Calculated properties

Br6CaLiMgNa (space group R3, rhombohedral)
functional: PET-MAD-S 1.6 (machine-learned potential)
elastic Debye temperature: 207.7 K

B2Ba2MnO6 (space group C2/m, monoclinic)
functional: DFT (PBEsol)
remark: not the ground state
elastic Debye temperature: 362.3 K

NaLiZnO2 (sodium lithium zinc oxide) (space group C2/m, monoclinic)
functional: DFT (PBEsol)
elastic Debye temperature: 413.2 K

Cs2SrZn2Se4 (cesium strontium zinc selenide) (space group C2/m, monoclinic)
functional: DFT (PBEsol)
elastic Debye temperature: 190.7 K